Relaxed structures from a DFT study of these cases:
- an O vacancy with 2 N in place of 2 O beside it near the interface of Al2O3 on GaN(0001)
- an O vacancy near the interface of Al2O3 on GaN(0001)

They can include metastable forms and reference structures, such as a clean host or a free molecule. Learned potentials proposed many of the starting structures, and made any amorphous part.

A periodic cell (Al52Ga75H4N77O76, charge +4), relaxed in r2SCAN:
284
Lattice="11.4785 0 0 -0.4415 11.47 0 -0.3313 -0.3754 23.6772" pbc="T T T"
N 3.443 0.89 0.004
N 8.755 2.454 0.146
N 2.542 4.012 0.118
N 10.969 4.783 0.132
N 7.87 5.496 0.053
N 0.815 10.082 0.066
N 0.355 1.683 0.217
N 4.761 6.269 0.185
N 6.973 8.548 0.169
N 3.915 9.353 0.208
N 6.554 0.167 0.256
N 1.693 7.06 0.282
N 10.055 7.83 0.329
N 9.169 10.882 0.325
Ga 5.182 1.483 0.707
Ga 2.171 2.196 0.736
Ga 7.373 3.737 0.709
Ga 10.494 3.007 0.793
Ga 4.33 4.47 0.786
Ga 1.23 5.244 0.836
Ga 9.591 5.995 0.828
Ga 6.568 6.746 0.802
Ga 2.562 10.624 0.777
Ga 10.985 11.335 0.831
Ga 8.314 0.728 0.887
Ga 3.487 7.564 0.855
Ga 0.355 8.351 0.871
Ga 8.694 9.077 0.924
Ga 5.681 9.823 0.851
N 5.202 1.435 2.692
N 2.129 2.196 2.702
N 10.52 2.967 2.744
N 7.41 3.725 2.704
N 4.323 4.484 2.744
N 2.557 10.611 2.735
N 8.303 0.683 2.811
N 1.239 5.257 2.776
N 9.625 6.005 2.779
N 6.543 6.778 2.76
N 3.45 7.551 2.789
N 0.367 8.321 2.804
N 8.734 9.077 2.842
N 5.662 9.842 2.786
N 10.973 11.365 2.769
Ga 6.522 0.171 3.384
Ga 3.446 0.925 3.359
Ga 0.367 1.69 3.376
Ga 8.746 2.479 3.385
Ga 5.655 3.208 3.355
Ga 2.562 3.97 3.381
Ga 10.954 4.741 3.41
Ga 7.856 5.494 3.385
Ga 4.777 6.264 3.386
Ga 1.685 7.035 3.423
Ga 10.072 7.79 3.417
Ga 6.968 8.557 3.431
Ga 3.884 9.345 3.394
Ga 0.813 10.102 3.428
Ga 9.197 10.871 3.414
N 6.533 0.153 5.34
N 3.435 0.911 5.325
N 0.36 1.68 5.341
N 5.656 3.208 5.326
N 7.865 5.507 5.348
N 8.761 2.459 5.351
N 2.553 3.971 5.352
N 10.956 4.738 5.373
N 4.772 6.273 5.351
N 1.678 7.027 5.381
N 10.077 7.787 5.379
N 6.979 8.565 5.382
N 3.88 9.334 5.353
N 0.803 10.086 5.38
N 9.205 10.857 5.365
Ga 8.31 0.661 5.944
Ga 5.199 1.421 5.938
Ga 7.425 3.724 5.95
Ga 4.326 4.483 5.942
Ga 2.119 2.182 5.97
Ga 10.53 2.954 5.99
Ga 1.236 5.246 6.001
Ga 9.627 6.006 5.99
Ga 6.541 6.777 5.972
Ga 3.445 7.55 5.971
Ga 0.357 8.305 6.008
Ga 8.758 9.074 5.984
Ga 5.644 9.841 5.973
Ga 2.563 10.604 5.992
Ga -0.513 11.37 5.993
N 8.32 0.644 7.902
N 5.188 1.407 7.896
N 2.114 2.174 7.944
N 7.434 3.724 7.916
N 4.321 4.486 7.917
N 6.543 6.787 7.945
N 3.436 7.546 7.944
N 5.636 9.833 7.942
N -0.057 -0.113 7.962
N 10.547 2.95 7.979
N 1.227 5.245 8.002
N 9.624 5.997 7.973
N 0.357 8.291 7.985
N 8.773 9.069 7.954
N 2.557 10.588 7.965
Ga 5.658 3.186 8.448
Ga 6.546 0.161 8.498
Ga 8.758 2.423 8.499
Ga 2.562 3.947 8.535
Ga 4.768 6.279 8.501
Ga 6.995 8.588 8.528
Ga 3.431 0.903 8.56
Ga 0.372 1.648 8.611
Ga 10.933 4.74 8.612
Ga 7.852 5.508 8.558
Ga 1.689 7.035 8.587
Ga 10.072 7.774 8.593
Ga 3.874 9.319 8.579
Ga 0.801 10.071 8.612
Ga 9.212 10.863 8.562
N 6.544 0.188 10.444
N 8.761 2.423 10.444
N 5.669 3.169 10.395
N 3.407 0.897 10.541
N 2.583 3.941 10.527
N 4.764 6.271 10.485
N 7.005 8.627 10.498
N 9.239 10.877 10.528
N 0.372 1.626 10.633
N 7.802 5.519 10.571
N 1.704 7.015 10.615
N 10.066 7.746 10.579
N 3.863 9.293 10.589
N 0.806 10.022 10.595
N 10.913 4.75 10.703
Ga 4.398 4.453 10.925
Ga 5.195 1.413 11.025
Ga 7.421 3.675 10.969
Ga 5.653 9.908 11.042
Ga 10.479 2.888 11.085
Ga 1.269 5.226 11.083
Ga 6.483 6.854 11.068
Ga 8.793 9.12 11.084
Ga 8.304 0.648 11.151
Ga 2.128 2.178 11.213
Ga 3.474 7.501 11.178
Ga 0.346 8.25 11.219
Ga 2.539 10.587 11.211
Ga 9.516 6.031 11.28
Ga -0.499 11.286 11.279
H 8.34 0.64 12.693
O 7.345 3.274 12.808
O 4.648 4.353 12.822
O 5.023 1.54 12.911
O 6.309 7.481 12.882
O 5.336 10.19 12.873
O 10.371 2.928 13.038
O 1.531 5.077 13.03
O 8.978 9.02 12.981
O 1.81 2.525 13.12
O 0.202 8.042 13.116
O -0.278 10.85 13.132
O 2.562 10.908 13.094
O 8.826 6.246 13.233
N 3.861 7.401 13.424
Al 5.725 3.06 13.538
Al 7.929 7.742 13.539
Al 0.389 3.721 13.659
Al 3.191 4.841 13.661
Al 4.649 -0.122 13.759
Al 8.742 2.851 13.811
Al 5.307 8.725 13.85
Al 10.55 9.348 14.026
N 3.494 6.603 14.325
Al 1.172 11.186 14.293
O 10.924 5.148 14.438
Al 0.131 6.82 14.352
O 8.602 1.358 14.779
Al 2.423 2.371 14.789
Al 9.208 5.66 14.947
O 6.978 8.602 14.944
O 3.57 3.763 15.035
O 5.542 0.471 15.136
O 8.727 3.984 15.123
O 10.148 7.658 15.123
O 4.34 9.47 15.082
O 3.054 0.801 15.237
O 0.501 0.918 15.238
O 6.343 3.027 15.217
O 0.766 9.739 15.245
O 9.499 10.354 15.219
Al 10.184 0.621 15.329
O 0.986 3.369 15.376
Al 7.011 1.201 15.668
O 7.492 6.008 15.811
O 1.122 6.302 15.773
Al 8.049 9.763 15.952
Al 2.763 6.664 16.241
Al 7.314 4.197 16.314
Al 0.087 4.826 16.266
Al 6.843 7.494 16.435
Al 4.513 0.886 16.566
O 7.241 11.114 16.618
Al 4.276 4.008 16.719
O 10.046 5.767 16.741
O 10.244 1.525 16.837
Al 0.501 1.993 16.829
O 2.588 8.295 16.835
Al 4.118 9.245 16.753
Al 1.081 9.329 16.911
Al 9.883 7.545 17.022
O 8.26 8.362 17.033
O 6.192 1.522 17.273
O 3.788 2.412 17.28
O 3.226 5.347 17.282
O 5.356 7.954 17.29
O 5.856 4.526 17.385
O -0.526 8.865 17.478
O 4.005 10.823 17.527
O 0.076 3.629 17.575
O 8.509 3.886 17.721
Al 9.476 2.485 18.094
Al 7.131 0.395 18.156
O 1.496 1.398 18.151
O 1.609 9.942 18.525
Al 9.088 5.32 18.746
O 8.48 1.208 18.827
O 9.731 7.1 18.857
Al 3.378 2.376 19.049
Al 5.073 7.658 19.11
Al 10.337 9.399 19.106
Al 1.569 0.038 19.295
O 2.178 3.729 19.301
Al 5.886 4.639 19.261
O 1.6 6.664 19.312
O 3.753 8.811 19.331
O 8.71 10.121 19.316
O 5.916 10.787 19.294
O -0.606 11.086 19.305
Al 0.336 3.502 19.428
Al 2.887 5.381 19.398
O 4.614 5.998 19.387
Al 4.093 10.674 19.434
O 10.569 2.224 19.487
O 10.683 4.932 19.541
O 3.409 0.648 19.627
Al 1.924 8.465 19.637
Al 9.877 0.535 19.731
O 4.861 3.243 19.693
O 7.543 5.199 19.705
Al -0.224 6.663 19.847
O 6.55 8.09 19.861
Al 7.152 9.691 19.892
O 0.088 8.503 20.064
O 1.59 -0.27 21.174
O 0.573 3.633 21.315
O 3.017 5.192 21.303
O 3.956 10.605 21.33
O 9.339 0.627 21.443
O 6.747 2.073 21.366
O 2.047 8.637 21.442
O 5.802 4.787 21.513
O 3.408 2.316 21.559
Al 5.267 2.932 21.618
O 8.968 3.853 21.597
O 10.791 6.343 21.577
O 7.276 9.739 21.644
Al 3.17 0.477 21.74
Al 7.613 5.129 21.697
O 8.041 6.924 21.721
O 4.848 7.652 21.691
O 10.047 9.274 21.763
Al 0.487 9.596 21.819
Al 8.354 2.133 21.948
Al 2.251 3.674 21.926
Al 10.619 4.521 21.925
Al 6.655 8.064 21.929
Al 4.476 5.906 22.014
Al 3.66 8.992 22.048
Al 9.639 7.539 22.193
Al 8.784 10.479 22.194
H 6.265 -0.228 22.913
H 0.005 1.285 22.873
H 1.356 6.708 22.939
N 5.276 2.869 23.671

A periodic cell (Al52Ga75H4N77O76), relaxed in r2SCAN:
284
Lattice="11.4785 0 0 -0.4415 11.47 0 -0.3313 -0.3754 23.6772" pbc="T T T"
N 7.854 5.503 0.042
N 8.735 2.466 0.122
N 2.527 4.026 0.072
N 10.952 4.794 0.1
N 0.799 10.102 0.052
N 6.531 0.181 0.241
N 0.333 1.699 0.195
N 4.746 6.277 0.171
N 6.958 8.567 0.161
N 3.898 9.373 0.179
N 1.677 7.075 0.259
N 10.039 7.846 0.313
N 9.151 10.911 0.296
Ga 5.152 1.497 0.672
Ga 2.154 2.216 0.692
Ga 7.347 3.747 0.678
Ga 4.309 4.478 0.748
Ga 2.545 10.639 0.744
Ga 10.471 3.024 0.762
Ga 1.216 5.252 0.789
Ga 9.573 6.008 0.79
Ga 6.551 6.758 0.771
Ga 3.475 7.583 0.815
Ga 0.338 8.37 0.839
Ga 5.656 9.835 0.826
Ga 10.965 11.348 0.803
Ga 8.29 0.742 0.857
Ga 8.677 9.101 0.889
N 5.167 1.443 2.672
N 2.095 2.205 2.672
N 10.482 2.973 2.72
N 7.376 3.729 2.684
N 4.291 4.492 2.72
N 1.208 5.264 2.742
N 6.511 6.789 2.738
N 2.526 10.622 2.716
N 10.935 11.376 2.748
N 8.265 0.692 2.787
N 9.59 6.014 2.75
N 3.419 7.564 2.761
N 0.335 8.332 2.778
N 8.699 9.095 2.816
N 5.626 9.854 2.769
Ga 3.413 0.938 3.34
Ga 5.621 3.214 3.336
Ga 6.485 0.183 3.372
Ga 0.335 1.699 3.353
Ga 8.704 2.484 3.371
Ga 2.53 3.977 3.354
Ga 10.919 4.749 3.377
Ga 7.818 5.498 3.359
Ga 4.743 6.273 3.359
Ga 1.653 7.043 3.39
Ga 10.033 7.802 3.382
Ga 6.933 8.567 3.409
Ga 3.849 9.356 3.377
Ga 0.777 10.114 3.401
Ga 9.157 10.886 3.402
N 6.483 0.164 5.327
N 3.393 0.923 5.308
N 0.316 1.68 5.315
N 8.701 2.454 5.332
N 5.612 3.209 5.307
N 2.511 3.97 5.321
N 10.902 4.736 5.335
N 7.807 5.504 5.318
N 4.725 6.279 5.325
N 1.629 7.031 5.349
N 10.019 7.797 5.338
N 3.834 9.342 5.34
N 0.75 10.097 5.348
N 6.927 8.573 5.36
N 9.146 10.869 5.355
Ga 4.285 4.485 5.927
Ga 8.248 0.665 5.973
Ga 5.154 1.429 5.955
Ga 2.07 2.185 5.968
Ga 10.471 2.945 5.966
Ga 7.374 3.725 5.961
Ga 1.185 5.239 5.967
Ga 9.568 6.012 5.958
Ga 6.496 6.782 5.963
Ga 3.397 7.552 5.955
Ga 0.298 8.313 5.971
Ga 8.703 9.079 5.981
Ga 5.602 9.856 5.974
Ga 2.508 10.617 5.973
Ga 10.91 11.374 5.99
N 11.35 -0.121 7.947
N 8.234 0.637 7.932
N 5.134 1.417 7.909
N 2.055 2.173 7.934
N 10.468 2.917 7.922
N 7.374 3.716 7.919
N 4.281 4.49 7.884
N 1.16 5.222 7.939
N 9.545 6.002 7.907
N 6.489 6.791 7.922
N 3.373 7.548 7.93
N 0.277 8.299 7.928
N 8.7 9.068 7.935
N 5.584 9.855 7.934
N 2.483 10.606 7.931
Ga 8.697 2.416 8.546
Ga 5.599 3.196 8.509
Ga 2.529 3.955 8.524
Ga 10.832 4.714 8.549
Ga 4.728 6.271 8.496
Ga 1.583 7.022 8.511
Ga 3.816 9.356 8.533
Ga 6.461 0.172 8.598
Ga 3.379 0.907 8.586
Ga 0.297 1.643 8.616
Ga 7.794 5.506 8.584
Ga 9.996 7.764 8.585
Ga 6.925 8.59 8.557
Ga 0.733 10.063 8.611
Ga 9.142 10.852 8.591
N 5.592 3.201 10.438
N 3.35 0.887 10.547
N 8.7 2.397 10.481
N 2.566 3.955 10.48
N 10.783 4.704 10.498
N 4.706 6.309 10.479
N 1.577 6.99 10.51
N 9.983 7.723 10.53
N 6.916 8.622 10.497
N 3.78 9.336 10.515
N 9.156 10.847 10.536
N 6.411 0.196 10.566
N 0.292 1.603 10.606
N 7.742 5.506 10.557
N 0.74 9.993 10.573
Ga 3.338 7.541 10.834
Ga 1.14 5.159 10.945
Ga 7.365 3.672 11.045
Ga 10.435 2.9 11.146
Ga 4.339 4.504 11.077
Ga 8.707 9.076 11.132
Ga 8.228 0.628 11.212
Ga 5.074 1.491 11.197
Ga 2.062 2.189 11.159
Ga 6.454 6.838 11.164
Ga 0.238 8.222 11.241
Ga 5.57 9.862 11.151
Ga 2.46 10.587 11.234
Ga 9.487 5.989 11.302
Ga -0.575 11.246 11.303
H 8.259 0.521 12.743
O 0.865 4.971 12.713
O 5.031 4.751 12.818
O 7.374 3.227 12.852
O 6.462 7.365 12.935
O 5.162 9.855 12.942
O 4.672 1.996 13.002
O 1.859 2.456 12.976
O 8.98 8.925 12.956
O 10.422 2.93 13.082
O 0.103 7.825 13.086
O -0.322 10.682 13.094
O 2.499 10.795 13.109
O 8.994 6.095 13.163
Al 5.735 3.268 13.709
Al 8.093 7.611 13.736
Al 0.545 3.578 13.781
Al 0.87 6.372 13.821
Al 8.795 2.877 13.9
Al 4.086 10.95 14.047
Al 4.196 5.617 14.139
Al 5.35 8.398 14.111
Al 10.523 9.126 14.09
N 2.574 6.351 14.28
Al 1.068 11.014 14.288
Al 2.999 2.373 14.357
O 8.733 1.32 14.777
O -0.209 5.2 14.819
O 4.173 3.796 14.915
O 6.993 8.624 14.939
O 5.672 0.483 14.977
Al 9.444 5.724 14.964
O 3.26 0.746 15.146
O 9.639 7.629 15.106
O 4.267 9.518 15.099
O 0.535 0.728 15.224
O 6.676 2.986 15.231
O 8.973 4.03 15.163
O 0.691 9.493 15.175
O 1.508 3.099 15.269
N 4.946 6.836 15.281
O 9.475 10.26 15.255
Al 10.249 0.514 15.395
Al 7.124 1.17 15.612
O 7.622 5.988 15.746
Al 8.013 9.642 16.003
Al 2.904 6.726 16.069
Al 7.485 4.249 16.288
Al 6.498 7.298 16.264
Al 4.617 0.914 16.494
O 0.964 6.824 16.523
Al 0.763 2.082 16.609
Al 0.138 5.275 16.59
O 7.307 11.097 16.609
Al 4.356 4.084 16.703
O 10.441 1.626 16.766
Al 1.005 8.729 16.768
Al 4.168 9.286 16.802
O 9.942 5.839 16.948
O 2.765 8.295 16.903
Al 9.619 7.59 17.068
O 6.248 1.49 17.212
O 3.894 2.451 17.213
O 8.009 8.294 17.155
O 3.197 5.32 17.298
O 5.954 4.554 17.375
O 10.793 8.856 17.427
O 0.278 3.748 17.473
O 5.448 8.228 17.486
O 4.072 10.889 17.545
O 8.559 3.869 17.753
Al 9.571 2.484 17.998
Al 7.184 0.383 18.112
O 1.633 1.46 18.095
O 1.547 9.827 18.449
O 8.563 1.205 18.736
Al 9.116 5.359 18.708
Al 3.323 2.35 18.904
O 9.676 7.152 19.003
Al 10.382 9.44 19.043
Al 1.618 -0.014 19.133
Al 5.087 7.729 19.136
Al 5.902 4.654 19.203
Al 2.907 5.414 19.234
O -0.571 11.139 19.217
Al 0.387 3.536 19.34
O 2.215 3.736 19.342
O 5.983 10.827 19.319
O 10.626 2.268 19.425
O 4.645 6.041 19.375
O 1.61 6.691 19.381
O 8.768 10.153 19.393
Al 4.159 10.719 19.439
O 10.727 4.959 19.522
O 3.771 8.878 19.496
O 3.424 0.646 19.624
Al 1.935 8.494 19.623
Al 9.931 0.577 19.692
O 4.855 3.256 19.656
O 7.556 5.2 19.709
Al -0.226 6.708 19.85
Al 7.194 9.679 19.87
O 6.54 8.102 19.988
O 0.076 8.55 20.089
O 1.588 -0.272 21.126
O 0.57 3.628 21.294
O 3.026 5.21 21.286
O 9.373 0.676 21.416
O 6.741 2.088 21.355
O 3.992 10.667 21.368
Al 5.244 2.948 21.531
O 5.8 4.792 21.519
O 2.029 8.653 21.462
O 3.426 2.322 21.576
O 8.968 3.863 21.584
Al 7.606 5.144 21.64
O 10.798 6.354 21.587
O 7.282 9.775 21.648
Al 3.155 0.496 21.68
O 4.837 7.658 21.741
Al 2.262 3.693 21.841
O 8.035 6.929 21.751
O 10.049 9.294 21.802
Al 0.48 9.609 21.772
Al 8.352 2.154 21.914
Al 10.627 4.53 21.865
Al 6.647 8.089 21.902
Al 4.467 5.914 21.98
Al 3.658 9.019 21.99
Al 9.635 7.556 22.163
Al 8.791 10.513 22.15
H 6.233 -0.223 22.897
H -0.019 1.302 22.851
H 1.343 6.728 22.916
N 3.083 0.528 23.66
N 5.262 2.876 23.659

A periodic cell (Al52Ga75H4N77O76, charge +3, net moment 1 μB), relaxed in r2SCAN:
284
Lattice="11.4785 0 0 -0.4415 11.47 0 -0.3313 -0.3754 23.6772" pbc="T T T"
N 3.419 0.89 0.011
N 5.583 3.238 0.004
N 2.525 4.017 0.129
N 10.946 4.797 0.113
N 7.843 5.499 0.074
N 0.791 10.098 0.102
N 0.333 1.692 0.219
N 8.732 2.453 0.151
N 4.733 6.272 0.209
N 6.946 8.551 0.16
N 3.874 9.349 0.199
N 6.529 0.165 0.254
N 1.664 7.066 0.285
N 10.027 7.839 0.331
N 9.143 10.893 0.308
Ga 5.16 1.48 0.719
Ga 2.151 2.201 0.745
Ga 7.349 3.734 0.725
Ga 10.475 3.022 0.788
Ga 4.31 4.471 0.802
Ga 1.204 5.248 0.836
Ga 9.575 6 0.83
Ga 6.541 6.754 0.815
Ga 5.646 9.82 0.842
Ga 2.544 10.629 0.797
Ga 10.953 11.349 0.844
Ga 8.288 0.728 0.89
Ga 3.456 7.566 0.868
Ga 0.328 8.355 0.883
Ga 8.665 9.087 0.921
N 5.187 1.435 2.697
N 2.115 2.197 2.707
N 10.506 2.972 2.739
N 7.396 3.725 2.71
N 2.545 10.613 2.746
N 8.288 0.683 2.811
N 4.31 4.484 2.753
N 1.225 5.258 2.776
N 9.613 6.007 2.777
N 6.529 6.781 2.764
N 3.433 7.553 2.795
N 0.351 8.323 2.81
N 8.717 9.082 2.837
N 5.643 9.841 2.777
N 10.955 11.37 2.776
Ga 6.507 0.167 3.389
Ga 3.432 0.927 3.372
Ga 0.352 1.696 3.385
Ga 8.735 2.479 3.39
Ga 5.641 3.208 3.367
Ga 2.548 3.973 3.393
Ga 10.942 4.744 3.418
Ga 7.844 5.497 3.392
Ga 4.763 6.267 3.396
Ga 1.671 7.035 3.433
Ga 10.055 7.792 3.422
Ga 6.952 8.561 3.437
Ga 3.871 9.345 3.407
Ga 0.798 10.105 3.437
Ga 9.182 10.872 3.423
N 6.526 0.149 5.338
N 3.428 0.91 5.329
N 0.354 1.679 5.344
N 8.759 2.457 5.348
N 5.65 3.209 5.329
N 7.862 5.508 5.347
N 2.55 3.971 5.358
N 10.954 4.737 5.375
N 4.767 6.274 5.351
N 1.677 7.026 5.383
N 10.07 7.785 5.376
N 6.971 8.565 5.381
N 3.876 9.331 5.356
N 0.798 10.087 5.382
N 9.2 10.854 5.367
Ga 8.304 0.659 5.947
Ga 5.194 1.418 5.945
Ga 2.114 2.18 5.981
Ga 10.527 2.954 6.003
Ga 7.423 3.724 5.955
Ga 4.324 4.489 5.958
Ga 1.233 5.249 6.016
Ga 9.625 6.004 6.004
Ga 6.535 6.775 5.983
Ga 3.443 7.548 5.991
Ga 0.353 8.301 6.013
Ga 8.752 9.069 5.993
Ga 5.638 9.838 5.99
Ga 2.562 10.6 6.003
Ga -0.517 11.369 6.005
N 8.321 0.639 7.894
N 5.19 1.403 7.892
N 2.115 2.169 7.949
N 7.441 3.721 7.908
N 4.331 4.496 7.924
N 6.546 6.78 7.941
N 5.638 9.829 7.949
N -0.054 -0.119 7.97
N 10.554 2.947 7.985
N 1.24 5.248 8.002
N 9.635 5.99 7.976
N 3.447 7.546 7.953
N 0.364 8.284 7.973
N 8.775 9.059 7.95
N 2.568 10.584 7.965
Ga 5.663 3.184 8.447
Ga 6.549 0.158 8.507
Ga 8.759 2.417 8.5
Ga 2.574 3.947 8.534
Ga 6.997 8.575 8.54
Ga 3.437 0.898 8.57
Ga 0.375 1.641 8.628
Ga 10.953 4.739 8.632
Ga 7.858 5.507 8.57
Ga 4.779 6.292 8.552
Ga 1.702 7.043 8.615
Ga 10.084 7.771 8.605
Ga 3.878 9.312 8.617
Ga 0.814 10.055 8.611
Ga 9.208 10.852 8.565
N 6.554 0.187 10.443
N 8.764 2.412 10.431
N 5.679 3.157 10.377
N 3.415 0.896 10.546
N 2.616 3.927 10.511
N 4.789 6.29 10.531
N 7.008 8.608 10.488
N 9.231 10.859 10.518
N 7.83 5.506 10.555
N 1.727 7.026 10.605
N 10.085 7.74 10.572
N 3.876 9.294 10.616
N 0.838 9.995 10.574
N 0.375 1.609 10.662
N 10.971 4.738 10.705
Ga 4.427 4.457 10.922
Ga 5.207 1.41 11.042
Ga 7.428 3.672 10.956
Ga 5.677 9.896 11.035
Ga 10.475 2.895 11.086
Ga 1.341 5.22 11.089
Ga 8.783 9.092 11.095
Ga 8.313 0.642 11.164
Ga 2.14 2.186 11.2
Ga 6.535 6.842 11.151
Ga 2.553 10.588 11.228
Ga -0.499 11.229 11.245
Ga 9.557 6.009 11.281
Ga 3.483 7.505 11.313
Ga 0.354 8.231 11.258
H 8.332 0.612 12.711
O 7.316 3.253 12.782
O 4.768 4.353 12.788
O 5.04 1.514 12.921
O 1.948 5.399 12.947
O 6.553 7.424 12.946
O 9.008 9.005 12.944
O 5.466 10.166 12.871
O 10.201 2.81 12.992
O -0.209 10.587 13.008
O 1.855 2.582 13.128
O 9.003 6.142 13.132
O 2.58 10.966 13.13
O 0.197 7.817 13.193
N 3.932 7.552 13.351
Al 5.731 3.038 13.55
Al 3.52 5.094 13.727
Al 8.161 7.668 13.713
Al 8.64 2.882 13.848
Al 5.42 8.653 13.825
Al 4.279 11.183 13.794
Al 0.224 2.883 13.918
Al 0.781 6.315 13.908
Al 10.528 9.229 14.027
Al 1.076 11.233 14.191
O -0.283 4.868 14.324
O 0.152 1.129 14.525
N 3.809 6.731 14.482
Al 2.637 2.46 14.742
Al 9.54 5.657 14.795
O 8.517 1.431 14.893
O 3.746 3.821 15.018
O 9.573 7.699 15.04
O 6.926 8.627 14.993
O 4.388 9.61 14.993
O 8.77 4.095 15.082
O 5.336 0.634 15.166
O 6.422 3.057 15.226
O 9.451 10.388 15.207
Al 10.098 0.65 15.273
O 0.639 9.881 15.271
O 2.74 0.854 15.409
O 1.166 3.203 15.534
O 1.285 6.242 15.624
Al 6.882 1.257 15.707
Al 8.004 9.77 15.943
O 7.454 6.062 15.964
Al 2.888 6.724 16.129
Al 0.26 4.863 16.203
Al 7.371 4.303 16.298
O 10.273 5.835 16.488
Al 6.773 7.55 16.471
Al 4.383 0.909 16.646
Al 4.082 9.3 16.648
O 7.119 11.12 16.563
O 2.56 8.345 16.746
O 10.496 1.551 16.769
Al 4.302 4.062 16.757
Al 9.701 7.478 16.942
Al 1.015 9.289 16.858
Al 0.686 2.178 16.982
O 8.143 8.459 17.157
O 6.085 1.51 17.335
O 3.727 2.48 17.308
O 3.249 5.411 17.27
O 5.259 8.021 17.299
O 5.887 4.481 17.439
O 10.87 8.767 17.385
O 3.937 10.812 17.544
O 0.145 3.767 17.632
O 8.597 3.913 17.7
Al 9.55 2.471 17.983
Al 7.092 0.38 18.128
O 1.559 1.493 18.32
O 1.511 9.92 18.495
O 8.527 1.177 18.656
O 9.635 6.902 18.742
Al 8.998 5.21 18.903
Al 10.348 9.462 18.974
Al 3.319 2.378 19.092
Al 4.999 7.674 19.093
O -0.614 11.136 19.218
Al 1.571 0.021 19.322
Al 5.831 4.618 19.278
O 1.533 6.656 19.31
O 8.726 10.126 19.334
O 5.914 10.762 19.288
O 10.56 2.234 19.436
O 2.162 3.772 19.355
Al 2.852 5.416 19.402
O 4.585 6.001 19.407
O 3.668 8.802 19.396
Al 0.327 3.519 19.488
Al 4.087 10.646 19.452
Al 1.827 8.457 19.628
Al 9.855 0.548 19.693
O 3.416 0.616 19.654
O 4.818 3.231 19.732
O 10.608 4.871 19.697
O 7.471 5.111 19.79
Al -0.314 6.652 19.8
O 6.487 8.072 19.862
Al 7.158 9.647 19.853
O -0.033 8.47 19.962
O 1.548 -0.263 21.182
O 2.969 5.22 21.329
O 9.307 0.64 21.403
O 6.718 2.064 21.37
O 0.55 3.593 21.354
O 1.942 8.648 21.437
O 3.929 10.587 21.354
O 3.367 2.309 21.563
Al 5.237 2.928 21.634
O 8.927 3.849 21.626
O 5.746 4.778 21.57
O 10.768 6.382 21.571
O 7.278 9.717 21.613
O 8.013 6.918 21.72
O 4.802 7.647 21.71
Al 3.153 0.471 21.75
Al 7.559 5.116 21.751
O 10.056 9.293 21.795
Al 2.23 3.682 21.939
Al 10.588 4.541 21.885
Al 6.616 8.061 21.918
Al 0.441 9.63 21.88
Al 8.323 2.136 21.958
Al 4.434 5.908 22.041
Al 3.59 8.97 22.033
Al 9.612 7.554 22.197
Al 8.765 10.489 22.173
H 6.235 -0.226 22.91
H -0.008 1.298 22.875
H 1.323 6.715 22.943
